[r²SCAN+rVV10] Be3Sb2P4 (space group P2_1/m): mass per unit volume = 3.73 g/cm³, energy above the convex hull of competing phases = 61 meV/atom, cohesive energy = 3.72 eV/atom
[r²SCAN+rVV10] GaAg3I4 (space group Pmna): mass per unit volume = 5.49 g/cm³, cohesive energy = 2.50 eV/atom
[r²SCAN] MoW2N5 (space group Pc): mass per unit volume = 9.89 g/cm³, cohesive energy = 6.15 eV/atom, N(EF) = 0.08 per eV per atom
[r²SCAN] Al2Ni2ScSi (space group P6/mmm): mass per unit volume = 4.81 g/cm³, energy above the convex hull of competing phases = 86 meV/atom, cohesive energy = 4.86 eV/atom, N(EF) = 0.41 per eV per atom